Calculated properties

formula & symmetry & case & theory & ⟨d$_{NN}$⟩ [Å] & shortest Sn–neighbor distance in the first coordination shell [Å] & longest Sn–X distance (X = first-shell neighbor) [Å] \\
\hline
ordered Sn$_{0.2}$Ge$_{0.8}$ & Imma & +2.4% (100) biaxial strain, out-of-plane dimension fixed & r2SCAN & 2.549 & 2.652 & 2.659 \\